Computed values

With PBEsol, we obtain for monoclinic Al1 B2 In1 N4 (Pm, #6) (uniaxially strained by -2.25% along [001], zero transverse strain) an E_strained − E_unstrained of 7.149 meV/atom and a uniaxial normal stress (compression negative) of -11.07 GPa.
Calculations on cubic C1 Sc2 (Fd-3m, #227) with PET-OMAD-S (machine-learned potential) yield a formation energy of -0.50 eV atom⁻¹.
With r2SCAN, we obtain for rhombohedral As2 B4 In1 P3 (R3m, #160) a ρ of 4.453 g/cc, an average nearest-neighbor distance ⟨dNN⟩ of 2.040 angstrom, a cell length a of 3.252 angstrom, a unit-cell parameter c of 48.97 angstrom and a ⟨dNN⟩ (B site, 4-fold coordination) of 2.003 angstrom.
Calculations on CuAlBr4 (I-4) with LDA+U yield a bulk modulus of 17 GPa.
Calculations on trigonal Ag1 F6 Na1 Ti1 (P312, #149) with r²SCAN+D3(BJ)-ATM yield a theoretical minimum direct band gap of 2.766 eV.
With PBEsol, we obtain for cubic Ga3 In1 Pd4 Sn4 (P-43m, #215) a bulk modulus of 97 GPa.
Calculations on orthorhombic ordered Ge0.125Si0.875 (Cmm2, #35) with PET-OMAD-S (machine-learned potential) yield a formation energy of 0.11 eV atom⁻¹.
Calculations on Pt3Cu2 (R-3m) (at 16 GPa) with PBEsol yield a density of states within about 0.2 eV of the Fermi energy of 0.777 states/eV per atom.
With vdW-DF2, we obtain for orthorhombic ordered Mg0.75Zn0.25O (Pmmm, #47) a theoretical VBM–CBM gap of 3.36 eV.
With Stillinger-Weber (force field), we obtain for orthorhombic Cd1 Se4 Te1 Zn4 (Imm2, #44) (at 1 GPa) (remark: without LO-TO splitting) an ω_max(Γ) of 333 cm-1.
With r²SCAN+SOC, we obtain for Sc2CdIn (Fm-3m) a formation energy of -0.47 eV atom⁻¹.
Calculations on tetragonal Ca1 Sb1 Sn2 (P4/mmm, #123) (-1.5% isotropic strain within the (001) plane) with MS-B86bl yield a theoretical VBM–CBM gap of 0.00 eV.